Computed values

cubic CdS(111)A/InSe(0001) [P63/mmc] heterojunction by r²SCAN+rVV10 with HSE06 band edges -> valence band step from InSe to CdS 0.31 eV, conduction band step from InSe to CdS 1.30 eV